First-principles data

SevenNet-0 (machine-learned potential) predicts that Ag4Zn2TiGeS8 (C2) (remark: without LO-TO splitting) has an ω_max(Γ) of 382 cm⁻¹.
PET-MAD-S 1.6 (machine-learned potential) gives SrPbMgH₆ (P3m1) (remark: without LO-TO splitting) an ω_max(Γ) of 1355 cm⁻¹.